Computed values

formula, space group, method, theoretical band-gap energy [eV]
trigonal Si3O3(PO4)2, P-3c1, HSE06, 7.4